Calculated properties

formula  symmetry  system  method  remark  surface energy [J/m^2]
lanthanum disilicate (La2Si2O7)  No. 12  (110) surface plane, 11.4 Å film  SevenNet-l3i5+D3(BJ) (machine-learned potential)  -  0.92
AgCuAl4(11-20)  No. 156  5.7 Å film  HSE06 hybrid DFT  doubtful: it includes the strain energy of another functional's geometry  0.95
SrZnOTe(11-20)  No. 186  10.4 Å film  DFT (PBEsol)  -  0.49
CaFe2Si2(101)  No. 139  3.6 Å film  HSE12s  doubtful: it includes the strain energy of another functional's geometry  1.50
CaRhBi2(100)  No. 129  9.0 Å film  r2SCAN+SOC  doubtful: it includes the strain energy of another functional's geometry  0.48
AuCu2Zn(110)  No. 25  8.7 Å film  DFT (PBEsol)  -  1.21
YScAs(100)  No. 129  12.2 Å film  HSE06 hybrid DFT  doubtful: it includes the strain energy of another functional's geometry  1.24
HfTaSi(100)  No. 129  7.6 Å film  r2SCAN+SOC  -  2.63
BeCN2(100)  No. 119  8.9 Å film  HSE06 hybrid DFT  -  0.41
WRhPt3Ni  Cmcm  (010) surface, 14.0 Å film  r2SCAN meta-GGA  -  1.54
ScNi3Ga2(10-10)  No. 194  7.0 Å film  DFT (PBEsol)  -  2.09
KLiS(11-20)  No. 194  10.4 Å film  r2SCAN meta-GGA  -  0.54